First-principles data

crystal; system; theory; normal translational energy En of W at time 157.01 fs [eV]; normal translational energy En of W at time 199.51 fs [eV]; normal translational energy En of W at time 245.27 fs [eV]
initially clean W(110) surface with F at a coverage of 4.7 × 10¹⁴ cm⁻²; recoil ejection of W from the surface, W kicked along the outward surface normal with 11.67 eV, bonded by 10 W-W and 1 W-F bonds, 1.59 Å beneath the topmost atom, 0.85 nm² supercell, T = 0 K, single trajectory; r2SCAN molecular dynamics; 1.62; 1.18; 0.97